{"formula": "hydroxylated α-cristobalite SiO2(101) (single silanols, 4.9 OH/nm²)", "case": "reaction La-O-H* + SiH3(NiPr2) → La-O-SiH3* + HNiPr2 (next cycle's ligand exchange; following O-H* + LaCp3 → O-La(C5H5)2* + CpH and then O-La(C5H5)2* + H2O → O-La(C5H5)(OH)* + CpH and then O-La(C5H5)(OH)* + H2O → O-La(OH)2* + CpH; the grafted La is bonded to two O and two OH of the surface), in-plane supercell area of 1.63 nm²", "xc": "HSE06-D3(BJ)//r²SCAN+rVV10", "remark": "r2SCAN+rVV10 missed its lab check on barriers; the reference surface relaxed to a lower form; the saddle may be that of another motion; the starting fragment isn't quite the equation's", "energy barrier, largest rise from a minimum to a saddle point [eV]": 0.15, "TS energy relative to isolated reactants [eV]": -1.02, "activation barrier for the reverse reaction, starting from the adsorbed products [eV]": 0.33, "largest energy rise from any state to any later state along the reaction coordinate, including product desorption [eV]": 0.83}